Calculated properties

Mg2As2Te2Se3 [P-3m1] (temperature: 600, carriers: electrons, doping: 19) was studied in DFT-r2SCAN, where its AMSET n-type PF_best/PF_worst at 600 K and the optimal doping for the best axis equals 5.7, its maximum n-type thermoelectric figure of merit at 600 K for an assumed κ$_{L}$ equals 0.68, its deformation potential constant E$_{1}$ for electrons equals 3.7 eV and its ε$_{∞}$ (AMSET input) equals 14.9. Within DFT-r2SCAN, CuAu$_{2}$TaTe$_{4}$ [P-42m] (temperature: 600, carriers: electrons, doping: 19) is found to have an AMSET n-type PF_best/PF_worst at 600 K and the optimal doping for the best axis of 2.1, a maximum n-type thermoelectric figure of merit at 600 K for an assumed κ$_{L}$ of 0.86, a deformation potential constant E$_{1}$ for electrons of 1.6 eV, an ε$_{∞}$ (AMSET input) of 9.0, a static dielectric constant ε$_{s}$ (AMSET input) of 9.7 and a ħω_po of 11 meV. Within DFT-r2SCAN, Ag$_{2}$CdSnTe$_{4}$ [I-4] (temperature: 600, carriers: electrons, doping: 19) is found to have an AMSET n-type PF_best/PF_worst at 600 K and the optimal doping for the best axis of 1.7, a maximum n-type thermoelectric figure of merit at 600 K for an assumed κ$_{L}$ of 0.24, a deformation potential constant E$_{1}$ for electrons of 4.5 eV, an ε$_{∞}$ (AMSET input) of 11.3 and a static dielectric constant ε$_{s}$ (AMSET input) of 13.7.